First-principles data

Crystal, Space group, Case, Method, Remark, Result
"threefold-coordinated Si with two C and one N neighbours and an unpaired dangling bond, near the nitrided SiO₂/4H-SiC(112̄0) interface", -, "0.6 Å into the 4H-SiC from interface 2, total charge 0, reaction: Si-H + H′2 → Si-H′ + HH′", HSE06 + transition-state theory with a kT/h prefactor, one path at one site in one model; this method missed its lab check, log10 of the zero-point-corrected forward rate per second (at 125 °C) -13.1; log10 of the zero-point-corrected forward rate per second (at 400 °C) -2.3; log10 of the zero-point-corrected reverse rate per second (at 125 °C) -20.7; log10 of the zero-point-corrected reverse rate per second (at 400 °C) -6.8
Si substituting for Al at the 180° domain wall on (101̄0) in wurtzite AlN, -, "the zigzag inversion boundary IDB*, charge +1, one defect per 185 Å² of wall, wall moving held flat", LDA on r²SCAN+rVV10 geometries, not checked against measurements, barrier for the same area of wall without the defect 5.791 eV
reaction ring-C6* → chain-C6* on Ni/Si-terminated NiSi(111), -, "chain-C6: a chain of bare carbon atoms, ring-C6: a ring of bare carbon atoms", RPBE//rev-vdW-DF2, the surface itself rearranges, activation barrier from the adsorbed reactant 2.23 eV
the gas-phase dissociative ionization e⁻ + Ir(allyl)(CO)3 → Ir(allyl)(CO)2 + CO⁺ + 2 e⁻, -, -, B2GP-PLYP-D3(BJ)//ωB97X-D3(BJ), not checked against measurements, thermochemical threshold energy at 0 K 14.94 eV
cubic metallic silver, Fm3̄m, "Cl atom adsorption on the (111) surface, unreconstructed, with the B step (close-packed, with a triangular microfacet), on the vicinal (332) surface with terraces 13.2 Å wide, one Cl per 8.6 Å of step, with Cl in the terrace's middle, bonded to 1 Ag of the terrace", DFT (PBEsol), -, height above the unrelaxed terrace 2.29 Å; shortest Cl-Ag distance 2.37 Å
monoclinic tantalum(V) fluoride, C2/m, -, r²SCAN+rVV10//rev-vdW-DF2, not checked against measurements; has imaginary modes, harmonic free energy of formation at 200 °C (from solid Ta and F2 gas at 1 bar) -3.158 eV/atom; harmonic free energy of formation at 300 °C (from solid Ta and F2 gas at 1 bar) -3.094 eV/atom; harmonic free energy of formation at 400 °C (from solid Ta and F2 gas at 1 bar) -3.032 eV/atom
gas-phase dissociation Ir(EtCp)2⁺ → Ir(EtCp) + EtCp⁺, -, -, ωB97M-V//ωB97X-D3(BJ), not checked against measurements; a ground state's spin is unsure, dissociation energy at 0 K 8.78 eV
m-hafnium(IV) oxide, -, "silicon-vacancy pair (Si_Hf–V_O), in its lowest form at each charge", hybrid DFT (HSE06), its two charges lie on unlike sites or axes; not checked against measurements, transition level above valence band (+2/0) 4.01 eV; pressure coefficient of the transition level's height above the valence band (+2/0) 12 meV/GPa; pressure coefficient of the transition level's depth below the conduction band (+2/0) -12 meV/GPa
short-circuited W(110)/Hf₀.₅Zr₀.₅O₂(001)/W(110) capacitor with a polar Pca2_1 film, -, "8 cation planes thick, ordered alloy, bcc W strained to fit the film, abrupt single-domain model, polarization counted from cubic fluorite, with 1/6 O removed for each outermost cation at its top interface, polarized away from the top interface", HSE06 band edges on the r²SCAN+rVV10 line-up, this method missed its lab check, electron barrier (interface that the polarization points away from) 2.00 eV; electron barrier (interface that the polarization points toward) 2.33 eV; hole barrier (interface that the polarization points away from) 3.78 eV; hole barrier (interface that the polarization points toward) 3.45 eV
a-Al₂O₃ slab with 7.2 surface OH per nm², -, "reaction [C4H4N]* + MoO2Cl2 → Cl* + [C4H4N]MoO2Cl at a full inhibitor layer of pyrrole (bound by pyrrole + OH* → C4H4N* + H2O; 2.7 per nm²), less one molecule per cell,, 1.11 nm² cell", rev-vdW-DF2//r²SCAN+rVV10, "not checked against measurements; from a constrained structure, not a true saddle; one patch of a glass that a learned potential made; the slab has a lower form", transition-state energy (relative to the separated reactants) 0.11 eV; activation barrier (from the adsorbed state) 1.20 eV
"cyclo[CH₂CH₂CH₂CH₂CH₂]/PtSi(011), Si-terminated (axes b < a < c)", -, -, rev-vdW-DF2, this method missed its lab check on binding energies, harmonic free energy of adsorption at 10 Pa (200 °C) 0.72 eV; harmonic free energy of adsorption at 10 Pa (300 °C) 0.95 eV; harmonic free energy of adsorption at 10 Pa (400 °C) 1.18 eV
wurtzite Al₀.₆₇Sc₀.₃₃N doped with 12.5% Y on the cation sites, -, "stress-free, one quasi-random Al26Sc16Y6N48 cell, single domain", DFT (LDA), the same calculation in r2SCAN+rVV10 missed its lab check, "piezoelectric constant d33 48.4 pm/V; piezoelectric constant d31 -17.6 pm/V; piezoelectric constant d15 -2.5 pm/V; piezoelectric constant d33,f of a clamped film (along c) 19.22 pm/V"
4H-carborundum, -, "copper substituting for carbon, 4H polytype, quasi-cubic (k) C site, neutral, 3 unpaired electrons", hybrid DFT (HSE06), "its small supercell probably lowers the symmetry; from a small supercell, whose images affect the defect strongly", distance from Cu to Si (the 4 nearest Si) 2.11 Å; stretching force constant between Cu and Si (the 4 nearest Si) 12.9 eV/Å²
"(OH + H)/Si(100)-(2×1) (one pair per dimer, all OH on one side of the row)", -, "surface Si atom (bonded to H and 2 Si, and to O of the adsorbate; 1.4 Å below the adsorbate-free surface's top heavy atom) beside reacted MeSO3H (split into CH4O2S (with no bond to the surface) and O (on Si)), coverage 0.85 per nm²", PBEsol ΔSCF on r²SCAN+rVV10 geometries, "its lab check passed, but had no case like this; other products may be lower", "core-level Si 2p3/2 binding energy (from the vacuum level of the adsorbate-free surface, calibrated to one measured line) 104.69 eV; core-level Si 2p3/2 binding-energy shift (relative to the substrate's own line) 0.98 eV"
Ga-doped polar orthorhombic Hf₀.₅Zr₀.₅O₂ (Pca2₁) with Ga on 6.25% of cation sites and charge-compensating vacancies on 1.56% of O sites, -, "clamped to the polar phase's (001) plane at +1% biaxial strain, in its own lowest orientation, one quasi-random Hf15Zr15Ga2O63 cell", r²SCAN+rVV10, not checked against measurements, shortest edge of the pseudocubic cell 5.004 Å; middle edge of the pseudocubic cell 5.077 Å; longest edge of the pseudocubic cell 5.296 Å
(0001) face of ruthenium with 25% of its hcp hollows filled by oxygen in a 2×2 superstructure, -, "N atom (in C2H6N; bonded to 2 C, and to 2 Ru of the surface) of the adsorbed product of the step Hf(NMe2)4 → Hf(NMe2)3* + NMe2*, coverage 0.99 per nm²", r²SCAN on r²SCAN+rVV10 geometries, the product may have lower forms, "Bader charge of N (ground state) -1.05 e; Bader charge of N (with the core hole, counting its charge) -1.11 e; adsorbate's gain of Bader electrons with the core hole (which overstates the charge transfer) 0.74"
iron atom replacing molybdenum in a free-standing 2H-MoSe₂ monolayer, -, -, hybrid DFT (HSE06), "may be a broken-symmetry spin state; such sites, shapes and spins missed their lab check", net spin moment (charge +2) 0.0 μB; net spin moment (charge +1) 1 μB; net spin moment (charge 0) 2 μB; net spin moment (charge -1) 3 μB
"p(2×2)-O/Ir(111) (0.25 ML, fcc hollow)", -, "surface O atom (bonded to Ir, and to C and Mo of the adsorbate; 0.9 Å above the adsorbate-free surface's top heavy atom) beside intact adsorbed Mo(CO)6, coverage 0.98 per nm²", r²SCAN ΔSCF on r²SCAN+rVV10 geometries, "its lab check passed, but had no case like this; partly dissociated, with a bond stretched by over 18%; at best metastable, as a reacted form is lower; a bond of the surface opens", "core-level O 1s binding energy (from the Fermi level, calibrated to one measured line) 532.05 eV"
reactant complex of the gas-phase oxidative addition Rh(acac)(CO) + H2O → RhH(acac)(OH)(CO), -, singlet; acac: acetylacetonate, r²SCAN-D4//ωB97X-D3(BJ), not checked against measurements, enthalpy at 298 K relative to the separated reactants -106.1 kJ/mol
additional molybdenum atom in the amorphous Ta₂O₅ matrix, -, "charge +1, Fermi level at mid-gap, mean over cells' lowest sites", r²SCAN+rVV10 on r²SCAN geometries, not checked against measurements; a learned potential made the glass, solution energy (against bulk Mo) 0.96 eV; solution energy (against a free Mo atom) -5.03 eV
Al3Sc, Pm-3m, Mn on Sc's site at the coherent twin boundary on (111), RPBE on r²SCAN geometries, not checked against measurements; the reference site may not be converged, "segregation energy (on the site nearest the fault plane, negative if bound) -0.008 eV; segregation energy (on the lowest site near the fault, negative if bound) -0.091 eV"
an uncharged 180° domain wall in a CuInP2S6-type monolayer of CuInP2S6, -, "at +4% biaxial strain, started between two rows of mobile ions, two walls per 4 cells", DFT (LDA), "not checked against measurements; the wall may be at a saddle, and functionals differ widely", wall energy (negative if stripes are preferred) -17.68 meV/Å; wall width (from the steepest gradient between rows) 5.4 Å; peak polar displacement between the walls as a share of the uniform layer's 1.03
amorphous InGaZnO4, -, "O atom (bonded to 2 Ga and 1 Zn; to 1 In, 2 Ga and 1 Zn without the defect; 3.83 Å from the defect) at interstitial H (charge -1; as a hydroxyl; nearest metals Ga at 2.4 Å, Ga at 2.5 Å, Zn at 2.8 Å, Ga at 2.9 Å and Ga at 3.1 Å)", LAK on r²SCAN geometries, "such values missed their lab check; a learned potential made the glass; metals trap two of the electrons, and in HSE06 such forms are almost never as stable as charge +1", quadrupole coupling C_Q of ¹⁷O 4.76 MHz
Si(CH₃)₃(N(CH₃)₂) adsorbed on the W (110) facet, -, -, RPBE//rev-vdW-DF2, the same calculation in rev-vdW-DF2 missed its lab check, "adsorption energy (negative if bound) 0.46 eV; formation energy (against CH4(g), NH3(g), SiH4(g) and H2(g)) 3.59 eV"
"Cl-covered Mo(110) at a coverage of 7.2 Cl atoms/nm², starting from the clean surface", -, "removal of one surface atom as Mo(g), 0.84 nm² cell", r²SCAN+rVV10, not checked against measurements; an upper bound, "removal energy (at the easiest site found, with any ligands taken from the surface) 6.86 eV"
a-SiO₂ slab with 4.1 surface OH per nm², -, "reaction O-H* + SiH(NMe2)3 → O-SiH(NMe2)2* + HNMe2 (SiH(NMe2)3 = tris(dimethylamino)silane), 1.45 nm² cell", optB88-vdW//r²SCAN+rVV10, not checked against measurements; one patch of a glass that a learned potential made; the slab has a lower form, reaction energy (from the separated reactants to the adsorbed products) -1.43 eV; reaction energy (from the separated reactants to the separated products) -1.11 eV; desorption energy of the gaseous product 0.32 eV
RhCl(PF₃)₂* + Si* → Rh(PF₃)₂* + SiCl* on Rh(211), -, -, RPBE//rev-vdW-DF2, this method puts whole depositions too far uphill; a bond is so stretched that an adsorbate may be little more than its pieces, reaction energy (each species adsorbed separately) -0.55 eV
"rutile SnO₂(110), hydroxylated with 4.7 terminal OH/nm² and 4.7 bridging OH/nm²", -, "reaction O-H* + O-Sn(NMe2)3* → (O)2Sn(NMe2)2* + HNMe2 (later ligand exchange; following O-H* + Sn(NMe2)4 → O-Sn(NMe2)3* + HNMe2; the grafted Sn is bonded to one O and one OH of the surface), 1.29 nm² cell", HSE06-D3(BJ)//r²SCAN+rVV10, not checked against measurements; other bonds change too; sensitive to the slab's thickness, "reaction energy (to the separated products) 0.68 eV; reaction energy (to the adsorbed products, before desorption) -0.14 eV; desorption energy of the gaseous product 0.82 eV"
gaseous Ti(C5Me5), -, name: (pentamethylcyclopentadienyl)titanium, r²SCAN-D4//ωB97X-D3(BJ), "the doublet is spin-contaminated, so the true gap may differ much; a ground state's spin is unsure", electronic energy of the doublet relative to the quartet 0.24 eV
Ru2NbAl, Fm-3m, -, TASK, "not checked against measurements; it has a gap in HSE06, so may be no metal", Fermi surface area summed over both spins 0.768 Å⁻²; mean Fermi velocity 3.44 ×10⁵ m/s; density of states at the Fermi level 0.0214 states/(eV atom)
4H polytype of SiC (P6₃mc) in which boron occupies 1.56% of the silicon sites (7.6×10²⁰ dopants per cm³), -, "periodic array of neutral dopants, site beside 4 C (hexagonal), at the undoped r2SCAN lattice, site symmetry 3m, no spin-orbit coupling", TASK on r²SCAN geometries, "the same calculation in HSE06 missed its lab check; another form is close in energy, and other methods may prefer it", computed change in the band gap (undoped host with as many holes in jellium) 0.020 eV; optical effective mass (undoped host with as many holes in jellium) 1.05 m_e; unscreened plasma energy (undoped host with as many holes in jellium) 0.998 eV
decomposition of surface-bound SiH₃SiH₂SiH₂ to surface-bound SiH₃SiH₂ and SiH₂ on silicon-terminated NiSi₂(111), -, -, RPBE//rev-vdW-DF2, -, activation barrier from the adsorbed reactant 0.66 eV